{"formula": "ZrHfO₄", "sg": "Pc", "case": "Y-Ga pair (Y_{Zr}–Ga_{Hf}), an ordered alloy", "xc": "PBE0", "remark": "the host may rearrange around Ga_Hf–Y_Zr(+2); the host may rearrange around Ga_Hf–Y_Zr(+1)", "double donor level (+/2+) above Ev [eV]": 0.78}
{"formula": "Si₅O₂₅P₆", "sg": "R3̄", "case": "(21̄1̄6) surface, top layer O (out of 3 O), then 2 O, SiO, 2 O (out of 3 O) and O, from the bulk band edges", "xc": "DFT (r2SCAN)", "E_vac − E_VBM [eV]": 10.52}
{"formula": "Ba2ZnSe3", "sg": "Pnma", "case": "(101) surface, ending in half a plane of Zn over 2 Se", "xc": "r2SCAN+rVV10", "height of occupied surface states above the valence-band maximum (VBM) [eV]": 0.30, "mean in-plane tensile surface stress [N/m]": 0.7}
{"formula": "pyrite-type PtBi2", "sg": "Pa-3", "case": "dilute Al solute", "xc": "r2SCAN+rVV10", "remark": "it replaces Bi; with a chemical potential of -0.26 eV for the replaced atom", "enthalpy of dissolution of the solute from its elemental form [eV]": -0.10}